Computed values

| Formula | Case | Method | Minimum adsorbate–surface N–Ir distance [Å] | Longest N–H bond in the adsorbed species [Å] | d(N–N) in the adsorbate [Å] |
|---|---|---|---|---|---|
| NH2NH on F-precovered Ir(211) (12.8 F/nm²) | surface cell area 1.09 nm² | rev-vdW-DF2 | 1.96 | 1.08 | 1.26 |